Simulation summary

Within PBEsol+SOC, TaCoNi (space group Imma) (remark: doubtful: it includes the strain energy of another functional's geometry) is found to have an energy of mixing from TaCo2 and TaNi2 in the Fd-3m structure of -19.10 meV/atom.